First-principles data

| Formula | Space group | Functional | Heat of formation [eV atom⁻¹] |
|---|---|---|---|
| rhombohedral Na2HfSO6 | R-3, rhombohedral | HSE06 hybrid DFT | -1.90 |